Simulation summary

Heusler MnNi2Sn (Fm-3m), (110) surface, 6.3 Å film by DFT (r2SCAN) => mean density of states in a window of roughly ±0.2 eV centred on E_F 0.477 states/eV per atom, spin polarisation near the Fermi level -14.77 %, largest single-site spin moment (m_max) 3.991 Bohr magnetons
SnGe3 (P3m1) by vdW-DF-cx => mean density of states in a window of roughly ±0.4 eV centred on E_F 0.090 states/eV per atom
Cu, (111) film, about 8 Å thick, with Pd for the outermost Cu by DFT (r2SCAN) (remark: doubtful) => vacuum work function 5.03 eV
Mo2WNbTa2 (Cmm2), (010) surface plane, t_film = 6.9 Å by DFT (PBEsol) => E_surf 2.95 J/m2
Sn2TiSe6 (P-3m1) by PBE+D3(BJ) => a 3.741 Å, lattice parameter c 17.81 Å
ZnMgO2 (P3m1), (11-20) surface plane, t_film = 8.2 Å by DFT (PBE) => E_vac − E_CBM 3.67 eV
Pt2STe, neutral missing S atom (V_S) in a sheet, 36 atoms per supercell by DFT (LDA) (remark: doubtful) => vacuum work function 4.83 eV
AuCu3-type In3Sc, (111) surface plane, t_film = 5.1 Å by revPBE => vacuum work function 3.64 eV
Ni2KSe2 (I4/mmm), neutral missing Ni atom (V_Ni), 25 atoms per supercell by DFT (LDA) => mean density of states in a window of roughly ±0.4 eV centred on E_F 1.075 states/eV per atom
Bi3Sb3Se4Te5, sheet by hybrid DFT (HSE06) (remark: doubtful) => valence band maximum below the vacuum level 5.34 eV
Zn6Be4SeS3Te6 (Pm) by revPBE => electron effective mass 0.17 m₀
BiMgYSb (P4/nmm), neutral missing Sb atom (V_Sb), 32-site supercell, all Δμ = 0 relative to the elemental phases by DFT (PBE) => formation energy E_f 2.16 eV
WMoO4, sheet by DFT (PBE) => calculated VBM–CBM gap 1.18 eV
AlGa2As3 (Cm), As-site Se (Se_As) (next to 1 Al and 3 Ga), -1% biaxial strain in the (001) plane, 1/15 doping by AM05 (remark: doubtful: it includes the strain energy of another functional's geometry) => substitution energy E_sub 0.45 eV
magnesium tungsten oxide (I41/amd), (110) surface plane, t_film = 7.1 Å by PBE0@PBE => valence band maximum below the vacuum level 8.79 eV
AlGaN2 (P3m1), (11-20) surface plane, t_film = 9.4 Å by hybrid DFT (HSE06) => valence band maximum below the vacuum level 6.62 eV
B2 iron rhodium, (110) surface plane, t_film = 10.5 Å by DFT (r2SCAN) => calculated VBM–CBM gap 0.00 eV
CdCoTe2 (R3m), (11-20) surface, 6.4 Å film by DFT (PBE) (remark: not the ground state; doubtful: it includes the strain energy of another functional's geometry) => E_surf 0.20 J/m2
HfMoO5 (Pmn21) by DFT (PBEsol) => lowest optical-branch frequency at the BZ center (negative for an imaginary mode) -101.3 1/cm
TeS3 (Im-3m), (111) surface plane, t_film = 4.8 Å by DFT (PBEsol) => E_vac − E_CBM 5.86 eV
AlGa3O6 (Cm), Ga-site Pb (Pb_Ga) (site 2 of 3), 1 in every 9 substituted by DFT (PBE) => substitution energy E_sub 4.14 eV
cobalt monophosphide (Pnma), (100) surface plane, t_film = 12.5 Å by DFT (PBEsol) => E_surf 2.31 J/m2
monoclinic aluminium niobate, (001) surface plane, t_film = 6.2 Å by DFT (PBE) => valence band maximum below the vacuum level 6.89 eV
FeNiCu (P3m1) by DFT (r2SCAN) => magnetization M 1.14 Bohr magnetons per atom